Simulation summary

[HSE06] α-quartz SiO2 (P3221), B on Si's site next to interstitial Cu, charge -1, spin 1/2, about C2 symmetry, nucleus: O with 1 B at 1.51 Å, 1 Si at 1.61 Å and 1 Cu at 2.07 Å, 2.07 Å from the atom with the most spin, mean of 2 alike (remark: this charge is never the stable one): smallest-magnitude principal value of the ¹⁷O hyperfine tensor = -9.57 MHz, intermediate-magnitude principal value of the ¹⁷O hyperfine tensor = -9.72 MHz, ¹⁷O HFC principal value Aii (greatest in magnitude) = -16.1 MHz, A_iso^core(¹⁷O) = 1.34 MHz
[HSE06] m-hafnia, vacancy on the O sublattice, charge -1, spin 1/2, on the O site with 4 Hf at a mean 2.20 Å, about C1 symmetry, nucleus: O with 3 Hf at 2.04 to 2.12 Å, 5.14 Å from the atom with the most spin: smallest-magnitude principal value of the ¹⁷O hyperfine tensor = -6.58 MHz, intermediate-magnitude principal value of the ¹⁷O hyperfine tensor = -6.63 MHz, ¹⁷O HFC principal value Aii (greatest in magnitude) = -8.53 MHz, A_iso^core(¹⁷O) = 0.31 MHz
[HSE06] sapphire (aluminum oxide), complex of a vacancy on the Al sublattice and a Ge substitutional on Al, charge +1, spin 3/2, about C3 symmetry, nucleus: O with 3 Al at 1.87 to 1.94 Å, with the most spin, mean of 3 alike (remark: a state with opposed spins is lower; the ground state is unsure): smallest-magnitude principal value of the ¹⁷O hyperfine tensor = 24.7 MHz, intermediate-magnitude principal value of the ¹⁷O hyperfine tensor = 24.9 MHz, ¹⁷O HFC principal value Aii (greatest in magnitude) = -97.7 MHz, A_iso^core(¹⁷O) = 34.2 MHz
[HSE06] InGaZnO4 (P2/m), Zn on Ga's site, Ga and Zn ordered in rows, charge 0, spin 1/2, about Cs symmetry, nucleus: O with 1 Ga at 1.94 Å and 3 In at 2.21 to 2.25 Å, 2.73 Å from the atom with the most spin: smallest-magnitude principal value of the ¹⁷O hyperfine tensor = 3.76 MHz, intermediate-magnitude principal value of the ¹⁷O hyperfine tensor = 3.84 MHz, ¹⁷O HFC principal value Aii (greatest in magnitude) = -12.0 MHz, A_iso^core(¹⁷O) = 4.25 MHz
[HSE06] tetragonal germania, complex of the H interstitial and a vacancy on the Ge sublattice, charge -2, spin 1/2, about Cs symmetry, nucleus: O with 2 Ge at 1.78 Å, 2.79 Å from the atom with the most spin, mean of 2 alike: smallest-magnitude principal value of the ¹⁷O hyperfine tensor = -3.01 MHz, intermediate-magnitude principal value of the ¹⁷O hyperfine tensor = -3.11 MHz, ¹⁷O HFC principal value Aii (greatest in magnitude) = -12.2 MHz, A_iso^core(¹⁷O) = 2.25 MHz
[HSE06] monoclinic zirconium dioxide, Fe substitutional on Zr, charge +2, spin 3, about C1 symmetry, nucleus: O with 1 Fe at 1.94 Å and 3 Zr at 2.26 to 2.73 Å, 1.94 Å from the atom with the most spin: smallest-magnitude principal value of the ¹⁷O hyperfine tensor = -1.47 MHz, intermediate-magnitude principal value of the ¹⁷O hyperfine tensor = -5.69 MHz, ¹⁷O HFC principal value Aii (greatest in magnitude) = -13.5 MHz, A_iso^core(¹⁷O) = 3.42 MHz
[HSE06] bixbyite indium(III) oxide, Ni substitutional on In, charge 0, spin 1/2, on the In site with 6 O at a mean 2.18 Å, about Ci symmetry, nucleus: O with 1 Ni at 1.96 Å and 3 In at 2.20 to 2.27 Å, 1.96 Å from the atom with the most spin, mean of 2 alike: smallest-magnitude principal value of the ¹⁷O hyperfine tensor = 2.17 MHz, intermediate-magnitude principal value of the ¹⁷O hyperfine tensor = -14.0 MHz, ¹⁷O HFC principal value Aii (greatest in magnitude) = -14.0 MHz, A_iso^core(¹⁷O) = -6.14 MHz
[HSE06] wurtzite ZnO (P63mc), N on O's site next to interstitial Zn, charge +2, spin 1/2, about C1 symmetry, nucleus: O with 4 Zn at 1.92 to 2.02 Å, 3.22 Å from the atom with the most spin: smallest-magnitude principal value of the ¹⁷O hyperfine tensor = 0.94 MHz, intermediate-magnitude principal value of the ¹⁷O hyperfine tensor = 0.99 MHz, ¹⁷O HFC principal value Aii (greatest in magnitude) = -20.5 MHz, A_iso^core(¹⁷O) = 6.14 MHz